| crystal | space group | theory | B0 [GPa] |
|---|---|---|---|
| cubic PdSi64 | #215 | DFT (r2SCAN) | 97 |